{"formula": "ScTe", "sg": "P6_3/mmc", "xc": "PBEsol+SOC", "electronic density of states near the Fermi level (within about 0.4 eV) [states/eV per atom]": 0.616}
{"formula": "YPd6Zn5", "sg": "Cmmm", "case": "(010) surface, 6.2 Å film", "xc": "HSE06 hybrid DFT", "remark": "doubtful: it includes the strain energy of another functional's geometry", "surface formation energy [J/m2]": 1.32}